Computed values

formula & system & method & ⁶⁹Ga nuclear quadrupole coupling eQV_zz/h [MHz] & asymmetry parameter η & atomic spin population (Voronoi partitioning) [electrons] & local s-channel spin population (PAW-sphere projection) [electrons] & site-projected net spin of p character (PAW sphere) [electrons] & atomic d spin population ρ$_d$ (PAW sphere) [electrons] \\
\hline
GaN & Au$_\text{Ga}$, charge +1, spin 3/2, about C3v symmetry, nucleus: Ga with 4 N at 1.93 to 1.96 Å, 3.25 Å from the atom with the most spin, mean of 3 alike & HSE06 & 13.2 & 0.39 & 0.002 & -0.003 & -0.003 & 0.007 \\